Calculated properties

compound; symmetry; case; theory; remark; b(⁹¹Zr) (axial hf coupling, A∥ = a + 2b) [MHz]
monoclinic ZrO2; P21/c; Ca on Zr's site next to Ta on Zr's site, charge 0, spin 1/2, about C1 symmetry, nucleus: Zr with 7 O at 2.07 to 2.22 Å, 2.22 Å from the atom with the most spin; HSE; "this charge is never the stable one; the isotropic part lacks core polarization"; 0.46